Computed values

SevenNet-0 (machine-learned potential) predicts that monoclinic Ge3C (C2/m, no. 12) (+1% biaxial strain in the (010) plane) has an elastic strain energy of 0.705 meV/atom and an average in-plane stress (tensile positive) of 0.615 GPa.

SevenNet-0 (machine-learned potential) gives rhombohedral ordered Na0.5Li0.5NbO3 (R3, no. 146) a volume per atom of 12.0 Å³ per atom.

revTPSS gives rhombohedral CdNa2Se2O6 (R-3m, no. 166) a formation energy per atom of -1.17 eV/atom.

GGA-PBE gives CaTiO2S (P3m1) a c13 of 78.48 GPa, a c33 of 180.3 GPa, a c44 of 69.30 GPa, a ν (Hill average) of 0.329, an isotropic aggregate VP of 6.930 km s⁻¹ and a transverse sound velocity vt of the polycrystalline aggregate of 3.501 km s⁻¹.

PET-MAD-S 1.6 (machine-learned potential) gives tetragonal MoAs (I41md, no. 109) (remark: without LO-TO splitting) a maximum zone-center phonon frequency (no LO-TO splitting) of 269 cm^-1.

MACE-MPA-0 (machine-learned potential) gives NiAg (R-3m) a c44 of 41.12 GPa, a ν (Hill average) of 0.326, an isotropic aggregate VP of 4.433 km s⁻¹, a transverse sound velocity vt of the polycrystalline aggregate of 2.254 km s⁻¹ and a θD^el of 308.2 K.

GGA-PBEsol predicts that orthorhombic InS (+1.5% shear strain between [100] and [001]) has an elastic strain energy of 0.333 meV/atom and a shearing stress of 0.311 GPa.

mBJ predicts that calcite-type GaBO3 (+2% biaxial strain in the (10-10) plane) has a me* of 0.55 m_e.

optB86b-vdW predicts that cubic ReScSr2O6 (Fm-3m, no. 225) has a calculated bandgap energy of 0.00 eV.

MACE-MPA-0 (machine-learned potential) predicts that Y2SiGeO7 (Cm) (-3% uniaxial strain along [010]) has a volume per atom of 13.8 Å³ per atom.

optB88-vdW gives ScInN2 (C2/m) (remark: doubtful) a directionally averaged hole effective mass (harmonic mean) of 0.623 m_e.

PBE0@PBE predicts that monoclinic ordered MoS0.25Te1.75 (Pm, no. 6) (+1.2% shear strain between [100] and [001]) has a calculated smallest direct gap of 1.831 eV.